DFT results

Task: estimate the r2SCAN result for NaRe2O2F6 [C2/m].
Answer: mean atomic volume 13.7 A^3/atom